Computed values

HfZr2NbN4 in #119, neutral niobium on the zirconium site (site 1 of 2), 32-site supercell
functional: rMS-RPBEl
density of states N(E) averaged over approximately E_F ± 0.4 eV: 0.384 states/eV per atom

(101)-oriented TiNb2Ga2 surface in #127, 12.4 Å thin film
functional: DFT-HSE06
E_vac − E_F: 3.91 eV

ScIn4AlN6 in #5, neutral aluminum on the indium site (site 4 of 4), 36-atom supercell, referenced to the pure elements
functional: DFT-HSE06
remark: doubtful: it includes the strain energy of another functional's geometry
ΔE_f: -2.75 eV

TaRu3Al2 in P4/mmm, (110) surface, 6.5 Å film
functional: DFT-PBEsol
calculated band gap: 0.00 eV

AgS2 in #13, neutral sulfur vacancy (site 2 of 2), 24-atom supercell, S-rich conditions
functional: DFT-PBEsol
ΔE_f: 1.23 eV

Pt3Te2 in #155
functional: DFT (LDA)
calculated band gap: 0.00 eV

Mn2Fe4MgZnN2 in #139
functional: DFT-PBEsol
excess enthalpy over a mechanical mixture of P4/mmm MnFe2ZnN and P4/mmm MnFe2MgN: 4.241 meV atom⁻¹
Poisson's ratio (Voigt–Reuss–Hill average): 0.273
v_L (polycrystal): 7.093 km s⁻¹
transverse sound velocity v_t of the polycrystalline aggregate: 3.965 km s⁻¹
Debye temperature (elastic): 602.0 K

(110)-oriented Y3AgCu2 surface in #123, 9.8 Å thin film
functional: DFT-r2SCAN
specific surface energy: 1.12 J/m2

Ta2Sn3Se10 in #164, neutral lithium interstitial defect, 45-site supercell
functional: HSE03
density of states N(E) averaged over approximately E_F ± 0.4 eV: 0.311 states/eV per atom

(101)-oriented Mo4BSi surface in #124, 9.2 Å thin film
functional: DFT-r2SCAN
mean nearest-neighbor separation: 2.346 Å
separation of the film's two opposite outermost atomic planes: 7.969 Å
shortest interatomic distance d_min: 2.221 Å

RbSeS2 in #1
functional: DFT-r2SCAN
remark: doubtful: it relaxed to a cell whose proportions differ from the given one's by over 8%
ε(0): 8.9

Ni3V2O8 in Cmce, Li substituting for V, 1 in 4
functional: DFT-r2SCAN
substitution energy E_sub: 7.31 eV

Ca2LuSbO6 in R-3
functional: DFT-PBEsol
bulk modulus B_0: 142 GPa

ScZr5Rh6 in #65
functional: DFT-PBEsol
density of states N(E) averaged over approximately E_F ± 0.4 eV: 0.892 states/eV per atom

(100)-oriented KMnCl3 surface in #127, 3.4 Å thin film
functional: PBEsol+DMFT
remark: not the ground state
highest long-lived on-site d-electron moment in the paramagnetic (PM) phase: 4.862 Bohr magnetons
largest instantaneous d-shell moment m_inst: 4.876 Bohr magnetons

(110)-oriented SrCaAuN surface in #63, 10.8 Å thin film
functional: SCAN
calculated minimum direct energy gap: 0.362 eV

Al2Ga2SeTe5 in #1
functional: DFT-r2SCAN
volume: 31.1 Å³/atom

(001)-oriented ScTaO4 surface in #4, 10.3 Å thin film
functional: DFT-PBEsol
CBM depth below vacuum: 1.26 eV

Mg2AgF5 in #63, bromine at the fluorine position (site 3 of 3), sublattice concentration 1/30
functional: DFT (LDA)
remark: doubtful: it includes the strain energy of another functional's geometry
substitution energy E_sub: 2.91 eV

Pd5BiSe in #123, lead at the bismuth position, sublattice concentration 1/4
functional: DFT-r2SCAN
remark: doubtful: the average over energy may be far from the value at the Fermi level itself, and can even change the other way
density of states N(E) averaged over approximately E_F ± 0.4 eV: 0.597 states/eV per atom

TaPd2Cu in I4/mmm, (100) surface, 7.7 Å film
functional: DFT-HSE06
E_vac − E_F: 4.84 eV

NaAlSe2 in C2/c, (010) surface, 13.2 Å film
functional: SCAN
CBM depth below vacuum: 2.84 eV

ScNb2B6 in #191
functional: PET-MAD-S 1.6 (machine-learned potential)
formation energy: -0.90 eV per atom

La6GaSn2 in #189
functional: PET-OMAD-S (machine-learned potential)
elastic constant C44: 15.21 GPa
Poisson's ratio (Voigt–Reuss–Hill average): 0.415
v_L (polycrystal): 2.955 km s⁻¹
transverse sound velocity v_t of the polycrystalline aggregate: 1.129 km s⁻¹
Debye temperature (elastic): 121.4 K